Simulation summary

formula; space group; system; method; remark; result
clean (0001) surface of ruthenium; -; "gain peak (mostly the C-H stretch of CH3 bonded to N; the 2nd highest in wavenumber of 4 such) in the infrared difference spectrum (after less before, reacting groups only, field normal to the surface, 20 cm-1 line width) of the step Ta(NMe2)5 → Ta(NMe2)4* + NMe2*, slab model with a cell area of 1.0 nm²"; r2SCAN+rVV10; "not checked against measurements; the product may have lower forms"; IR band strength gained per cell, quoted for a single line with the same peak height 19 km/mol
process e⁻ + C₂F₅CH=CH₂ → CF₃CFCHCH₂⁻ + F (DEA, gas phase); -; parent molecule: 3,3,4,4,4-pentafluoro-1-butene; CCSD(T)//ωB97X-D3(BJ); not checked against measurements; minimum energy thermochemically required for the reaction at 0 K 2.99 eV
hydroxylated (0001) surface of α-Al₂O₃ at a bridging OH coverage of 15.3 nm⁻²; -; "band of the rock of SiH2 bonded to Cl and O (mixed with the antisymmetric Al-O stretch of O bonded to two Al and Si; one mode per cell) at the reacting site after the step O-H* + SiH2Cl2 → O-SiH2Cl* + HCl, slab model with a cell area of 1.4 nm²"; rev-vdW-DF2; "not checked against measurements; the product may have lower forms"; IR band intensity per simulation cell (electric field along the surface normal) 3.7 km/mol
Si at the Σ5 (310)[001] symmetric tilt grain boundary in bcc Ta; -; substituting for Ta 3.3 Å from the boundary plane, one solute atom per 1.04 nm²; r²SCAN; this method missed its lab check; energy of the segregated solute minus that of the solute on a substitutional site in bulk Ta -0.91 eV
gas-phase reaction SiH₂Cl₂ + CH₃CH₂OH → SiH₂ClOCH₂CH₃ + HCl; -; -; CCSD(T)//ωB97X-D3(BJ); -; ΔH_rxn at 298 K -19.7 kJ/mol
SiH on the mixed silicon/titanium-terminated Ti₅Si₃ (0001) surface; -; -; rev-vdW-DF2; the program warned about an electronic state; "shortest Si-Ti distance (adsorbate Si, surface Ti) 2.42 angstrom; shortest Si-Si bond length at the adsorbate/surface interface 2.70 angstrom; shortest H-Ti distance (adsorbate H, surface Ti) 2.01 angstrom; Si-H bond length of the adsorbed species 1.56 angstrom"
reaction SiH2I2* → SiH2I* + I* on Si-terminated IrSi(011) (axes b < a < c) precovered with 2.5 CH2CHCH2 per nm²; -; periodic surface cell of 1.57 square nanometres; harmonic transition-state theory on optB88-vdW//rev-vdW-DF2; "the same calculation in rev-vdW-DF2 missed its lab check on clean surfaces' barriers; the saddle is mainly another motion than the bond's breaking"; log10 of the reverse rate coefficient in s⁻¹ per surface site at 300 °C, for unit coverages of the reacting species -9.5
Si(111) slab with Cl surface coverage of 1.3 atoms per square nanometre, built from the bare (2×2) surface with adatoms and rest atoms; -; removal of one surface atom as SiCl2(g), in-plane supercell area: 1.53 nm2; RPBE//r2SCAN+rVV10; "not checked against measurements; an upper bound"; ΔE_rem (minimum over sites found, any ligands supplied by the surface) 3.42 eV
4H-SiC; P6₃mc; antisite C on the Si sublattice complexed with Cl substituting for C, 4H polytype, charge 0, spin 1/2, on the hexagonal site of C and the quasi-cubic site of Si, about Cs symmetry, nucleus: C with 4 Si at 1.83 to 1.91 Å, 1.83 Å from the atom with the most spin, mean of 2 alike; HSE; -; "¹³C Fermi contact term a 23.6 MHz; axial component b of the carbon-13 hyperfine tensor (A∥ = a + 2b) 2.15 MHz; local spin population from Voronoi analysis 0.031 electrons; net s-electron spin within the atom's projector augmented-wave sphere 0.003 electrons; p-projected spin magnetization within the atom's PAW sphere 0.004 electrons"
acid-promoted Si-C bond cleavage of Si(OH)₃-CH₂F by H₃O⁺ in aqueous solution, a cluster model for as-deposited and plasma-treated low-k dielectrics; -; associative pathway, 3 additional explicit waters, etchant concentration 1 mol/L; PBE0-D3(BJ)/SMD//B3LYP-D4; "this method missed its lab check; the change with temperature is unreliable; probably too high, as the hydronium must stay beside the bond"; "per-bond log10 TST rate (rate in s⁻¹) for 1 M etchant at T = 80 °C -16.7; per-bond log10 TST rate (rate in s⁻¹) for 1 M etchant at T = 160 °C -13.0"
Ru(CO)₄ on the mixed aluminum/ruthenium-terminated RuAl (110) surface; -; -; RPBE//rev-vdW-DF2; "the same calculation in rev-vdW-DF2 missed its lab check on binding energies; a bond is so stretched that an adsorbate may be little more than its pieces; a ligand is bound by another atom than usual"; "Gibbs adsorption energy within the harmonic approximation at 200 °C and 10 Pa -1.52 eV; Gibbs adsorption energy within the harmonic approximation at 300 °C and 10 Pa -1.18 eV; Gibbs adsorption energy within the harmonic approximation at 400 °C and 10 Pa -0.84 eV"
α-quartz SiO₂(0001) surface with a coverage of 9.7 F per nm²; -; etch step (*O)2SiF2 + Cl(g) → (*O)SiClF2 + *O• (Cl• breaking the Si-O back bond, from the Si side), in-plane supercell area: 1.44 nm2; HSE06-D3(BJ)//r2SCAN+rVV10 with a CCSD(T) cluster correction; "this method missed its lab check on barriers; semilocal DFT tends to lower or remove radicals' barriers; without the halogen atom's spin-orbit coupling"; transition-state energy relative to the separated reactants 1.90 eV
the gas-phase ion-pair formation e⁻ + Cr(CO)4(NCMe) → Cr(CO)3(NCMe)⁻ + CO⁺ + e⁻; -; NCMe: acetonitrile; r2SCAN-D4//ωB97X-D3(BJ); not checked against measurements; minimum energy thermochemically required for the reaction at 0 K 13.42 eV
hexagonal Ta₂AlC; P6₃/mmc; bound Cl–vacancy pair, with the vacancy on the C site,, 6 Ta and 6 C around the Cl atom, energy to form the vacancy counted, Cl₂ gas as the Cl source, removed C placed in a pure C reservoir; r2SCAN+rVV10 on rescaled r2SCAN geometries; "not checked against measurements; a site further from the vacancy may bind it more"; "E_sol (no ZPE) 5.27 eV; ZPE-corrected solution energy (ZPE from r2SCAN) 5.32 eV"
O_i near the a-HfO₂/a-InGa₃Zn₂O₈ interface; -; a-InGa₃Zn₂O₈, 0.3 Å from interface 1, bonding 1 O + 2 Zn (charge +1) / 2 Hf + 2 Zn (charge -2); HSE; "one site in one model; includes a wider rearrangement of the stack; not converged with the cell's size; this method missed its lab check"; effective electron correlation energy, U_eff, of the defect in charge state 0 0.57 eV
amorphous In-Zn-O with In:Zn = 1:1; -; "O atom (bonded to 3 In and 1 Zn; 3.99 Å from the defect) at interstitial H (charge -1; as a hydroxyl; nearest metals Zn at 2.6 Å, Zn at 2.6 Å, In at 2.7 Å, In at 2.7 Å and Zn at 3.0 Å)"; r²SCAN; "not checked against measurements; a learned potential made the glass; it may ionize in a larger cell; metals trap two of the electrons, and in HSE06 such forms are almost never as stable as charge +1; includes a lasting rearrangement of the glass; without the cell's charged background, about 0.2 eV higher per unit of positive charge; with the core hole its sign may differ"; "initial-state ΔBE(O 1s) vs. the O mean in the defect-free film 0.46 eV; O 1s binding energy shift in the initial-state approximation, relative to the same atom without the defect 0.03 eV"
hydroxylated m-HfO₂(1̄11) (2.3 terminal OH and 2.3 μ-OH per nm²); -; band of the umbrella of CH3 bonded to Al and Hf (one mode per cell) at the reacting site after the step O-H* + AlMe3 → O-AlMe2* + CH4, slab model with a cell area of 1.3 nm²; rev-vdW-DF2; "such values missed their lab check in r2SCAN+rVV10; the product may have lower forms"; band position (harmonic approximation) 1229 cm-1
amorphous In-Ga-O with In:Ga = 1:2; -; "O atom (bonded to 1 In and 2 Ga; 3.28 Å from the defect) at an O vacancy holding two H (charge 0; as two H on metals; the missing O was bonded to 3 Ga; nearest metals Ga at 1.9 Å, Ga at 2.3 Å, Ga at 2.7 Å, Ga at 3.0 Å and Ga at 3.3 Å)"; r²SCAN; "such values missed their lab check; a learned potential made the glass; includes a lasting rearrangement of the glass"; "C_Q(¹⁷O) 6.31 MHz; EFG asymmetry parameter η 0.61"
a-InGaZnO (In:Ga:Zn = 3:2:1); -; "In atom (bonded to 5 O; 3.90 Å from the defect) at an O vacancy holding one H (charge -1; as H on metal; the missing O was bonded to 2 In and 1 Ga; nearest metals Ga at 1.9 Å, In at 2.3 Å, In at 2.3 Å, In at 3.3 Å and In at 3.5 Å)"; r²SCAN; "such values missed their lab check, which had only other elements; a learned potential made the glass; it may ionize in a larger cell; metals trap two of the electrons, and in HSE06 such forms are almost never as stable as charge +1"; "¹¹⁵In NMR quadrupolar coupling parameter C_Q 217 MHz; EFG asymmetry parameter η 0.74"
encounter complex in the gas-phase protolytic reaction of HfI₄ with H₂O₂ yielding Hf(OOH)I₃ and HI; -; calculated as a singlet; ωB97X-D3(BJ); -; "distance between the Hf and I atoms whose bond is broken in the reaction 2.70 angstrom; Mayer bond index of the Hf-I bond that the reaction cleaves 1.06; distance between the H and O atoms whose bond is broken in the reaction 0.98 angstrom; Mayer bond index of the H-O bond that the reaction cleaves 0.92; d(Hf–O) for the bond formed by the reaction 2.36 angstrom; Hf-O Mayer bond order (bond formed by the reaction) 0.34"
O-terminated TiN(111) (a full O layer at the next N sites) with H on 1/3 of the O atoms; -; band of the antisymmetric Ti-O stretch of O bonded to Si and three Ti (2 modes per cell) at the reacting site after the step O-H* + SiMe3(NMe2) → O-SiMe3* + HNMe2, slab model with a cell area of 0.9 nm²; r2SCAN+rVV10; "not checked against measurements; an idealized termination; the product may have lower forms; less sure, as it couples to atoms that were held"; IR band intensity per simulation cell (electric field along the surface normal) 0.0 km/mol
one Zr atom on a substrate-free GaS single layer with an isolated S vacancy in the uppermost S plane; -; deposited from above, final relaxed position, 63 atoms in the periodic sheet; r2SCAN+rVV10; -; "ε_HOMO relative to E_vac on the atom's side -5.15 eV; lowest unoccupied level relative to vacuum on the atom side -3.96 eV"
Al(CH3CH(CH2)CH3)2I adsorbed on Al-terminated D023-ZrAl3(110); -; -; optB88-vdW//rev-vdW-DF2; "the same calculation in rev-vdW-DF2 missed its lab check; some starts fell apart, so it may be short-lived"; "adsorption energy ΔE_ads (exothermic negative) -1.66 eV; energy of formation from Al(s), CH₄(g), HI(g) and H₂(g) 2.23 eV"
N,H-codoped polar orthorhombic HfO₂ (Pca2_1) with N on 3.12% and H on 3.12% of the anion sites; -; free of stress, Hf₃₂O₆₀N₂H₂ per cell, coherent 180° polarization switching through the tetragonal (t) phase; r2SCAN+rVV10; "this method missed its lab check; real films switch at far lower fields"; "Ec (intrinsic, max. path slope, forward) 18.5 MV/cm; intrinsic coercive field from the maximum slope of the switching path, backward 14.7 MV/cm"
pristine InP(110) after adsorption of 6.1 HCl/nm²; -; in-plane supercell area: 1.47 nm2; HSE06//r2SCAN+rVV10; "a rebuilt layer, which a real surface needn't reach; r2SCAN+rVV10 missed its lab check on level shifts"; "highest occupied energy level in the top half of the slab with respect to vacuum -7.64 eV; CBM of the slab's upper half vs. vacuum -5.37 eV"
single Pt adatom on W(110) with both in-plane lattice constants reduced by 1.5%; -; -; r2SCAN+rVV10; -; "adatom–W bond length (shortest) at the lowest-barrier diffusion transition state 2.47 angstrom; transition-state height above the clean surface's topmost atom, for the lowest-barrier hop 2.03 angstrom; QTAIM (Bader) charge at the saddle point of the lowest-barrier hop -0.74 e; abs(ms) of the adatom from Hirshfeld partitioning, saddle point of the lowest-barrier hop 0.00 μ_B"
hexagonal Ti₂AlC; P6₃/mmc; Be diffusion via vacancies, occupying the Al lattice site, associated with a missing Al atom; r²SCAN; not checked against measurements; vacancy–solute binding energy, positive for attraction 0.05 eV
tetragonal InAlP₂; P4̄m2; Ti substituting for In; DD-RSH-CAM; this method missed its lab check; "highest stable charge state 1 e; lowest stable charge state -1 e"
tetragonal TiTaN₂; I4₁/amd; interstitial Rh atom, ordered phase of the alloy; PBEsol on r2SCAN geometries; not checked against measurements; solution energy of Rh relative to bulk Rh 8.16 eV
Pt2Al3; P-3m1; free-standing 1.18 nm diameter [2-1-10] nanowire, 29 atoms per repeat, as Al17Pt12; PBEsol + non-self-consistent spin-orbit coupling on rescaled r2SCAN geometries; partly reconstructed from the ideal cut; DOS at EF 0.346 states/(eV atom)
clean β2(2×4) reconstruction of InAs(001); -; "reaction Si2H6(g) → SiH3* + SiH3* (dissociative adsorption; SiH3 goes to the In atom and SiH3 to the As atom) at a threefold atom at the trench's edge and the dimer atom that it bears (bare In and bare As), 2.96 nm² simulation cell"; r2SCAN+rVV10; -; "R(Si-In) in the transition-state geometry, new bond 3.18 angstrom; R(Si-As) in the transition-state geometry, new bond 2.46 angstrom; TS bond length of the Si–Si bond that is cleaved 2.66 angstrom; lower bound on ν_imag at the transition state 110 cm-1"
amorphous Ga-Zn oxide (Ga:Zn = 2:1); -; "Zn atom (neighbours O at 1.87, 1.89 and 1.91 Å; nearest metal Ga at 2.91 Å; 3.47 Å from the defect) at an O vacancy (charge +2; the missing O was bonded to 3 Ga; nearest metals Ga at 1.9 Å, Ga at 1.9 Å, Ga at 2.1 Å, Ga at 3.2 Å and Zn at 3.5 Å)"; r²SCAN; "such values missed their lab check; a learned potential made the glass; includes a lasting rearrangement of the glass"; "C_Q(⁶⁷Zn) 53.4 MHz; EFG asymmetry parameter η 0.22"